LiAlSe2 [Cm] by GGA-PBE -> density 3.347 g/cm^3, mean nearest-neighbour (NN) spacing 2.382 Å, mean separation ⟨d⟩ between selenium and its 4 closest neighbors 2.496 Å
tetragonal PbCs2GeI2Br4 [I4/mmm, no. 139] by GGA-PBEsol -> density 4.771 g/cm^3, mean nearest-neighbour (NN) spacing 3.048 Å, unit-cell edge length a 8.027 Å, c 12.09 Å, mean separation ⟨d⟩ between iodine and its 2 closest neighbors 3.023 Å, mean separation ⟨d⟩ between bromine and its 2 closest neighbors 2.838 Å
Bi2ZnS4 [I-42d] by GGA-PBE -> density 5.470 g/cm^3, mean nearest-neighbour (NN) spacing 2.495 Å, unit-cell edge length a 9.449 Å, c 8.318 Å, mean separation ⟨d⟩ between zinc and its 4 closest neighbors 2.387 Å
Ge2SeS3 [Cm] by PBE+D3(BJ) -> density 3.397 g/cm^3, mean nearest-neighbour (NN) spacing 2.269 Å, unit-cell edge length a 10.72 Å, b lattice parameter 5.933 Å, c 5.832 Å, conventional unit cell angle β 122.4 deg
monoclinic InAl3Sc2N6 [C2/m, no. 12] by r²SCAN -> density 4.972 g/cm^3, mean nearest-neighbour (NN) spacing 2.153 Å, unit-cell edge length a 9.708 Å, b lattice parameter 4.355 Å, c 6.150 Å, conventional unit cell angle β 108.2 deg
monoclinic ordered Cd0.2Mg0.1Zn0.7Te [Pm, no. 6] by GGA-PBEsol -> density 5.547 g/cm^3, mean nearest-neighbour (NN) spacing 2.648 Å, unit-cell edge length a 7.572 Å, b lattice parameter 4.378 Å, c 18.08 Å, conventional unit cell angle β 98.02 deg
trigonal SnScGeSbSe2S3 [P3m1, no. 156] by rVV10 -> density 4.629 g/cm^3, mean nearest-neighbour (NN) spacing 2.744 Å, unit-cell edge length a 3.980 Å, c 16.01 Å, mean separation ⟨d⟩ between selenium and its 3 closest neighbors 2.834 Å, mean separation ⟨d⟩ between sulfur and its 3 closest neighbors 2.707 Å
monoclinic YSbO4 [P2/c, no. 13] by GGA-PBE -> density 5.859 g/cm^3, mean nearest-neighbour (NN) spacing 2.025 Å, unit-cell edge length a 5.149 Å, b lattice parameter 5.666 Å, c 5.370 Å, conventional unit cell angle β 96.36 deg
tetragonal ordered Zn0.5Cd0.5O [P4/mmm, no. 123] by GGA-PBE -> density 7.170 g/cm^3, mean nearest-neighbour (NN) spacing 2.294 Å, mean separation ⟨d⟩ between cadmium and its 6 closest neighbors 2.299 Å, mean separation ⟨d⟩ between zinc and its 6 closest neighbors 2.299 Å
monoclinic Sn2Si2GeC3 [Cm, no. 8] by GGA-PBE -> density 5.157 g/cm^3, mean nearest-neighbour (NN) spacing 1.926 Å, unit-cell edge length a 13.30 Å, b lattice parameter 3.298 Å, c 6.354 Å, conventional unit cell angle β 111.6 deg
monoclinic InAl5PAs5 [Pm, no. 6] by r²SCAN -> density 3.894 g/cm^3, mean nearest-neighbour (NN) spacing 2.443 Å, unit-cell edge length a 6.989 Å, b lattice parameter 4.036 Å, c 9.906 Å, conventional unit cell angle β 90.03 deg
monoclinic ordered MgSn0.5Si0.5N2 [Pc, no. 7] by GGA-PBEsol -> density 4.273 g/cm^3, mean nearest-neighbour (NN) spacing 1.869 Å, unit-cell edge length a 5.247 Å, b lattice parameter 5.604 Å, c 8.452 Å, conventional unit cell angle β 128.2 deg